Calculated properties

formula; symmetry; functional; result
cubic HfTcRhSn; F4̄3m, cubic; DFT (r2SCAN); "real part ε1 of the complex permittivity for 633 nm light 15; optical dielectric constant (imaginary part, 633 nm) 25"
orthorhombic Y₂PtAg₃; Pmm2, orthorhombic; DFT (r2SCAN); "real part ε1 of the complex permittivity for 633 nm light -8.8; optical dielectric constant (imaginary part, 633 nm) 11"
C4H5LiO6; P21; r²SCAN+rVV10; "pressure derivative of the band gap -23.2 meV/GPa; calculated band-gap deformation potential dE_g/d ln V 0.61 eV; calculated dE_g^dir/d ln V 0.52 eV; bulk modulus B 26.1 GPa"
triclinic C₂₈H₃₆N₂O₄S₂; P1̄, triclinic; r²SCAN+rVV10; "Vzz at the N nucleus -6.69 ×10²¹ V/m²; quadrupole asymmetry parameter for nitrogen 0.07; N NQCC (absolute value) 3.31 MHz; highest nuclear quadrupole resonance frequency of nitrogen 2.54 MHz; Vzz at the S nucleus 17.6 ×10²¹ V/m²; quadrupole asymmetry parameter for sulfur 0.37"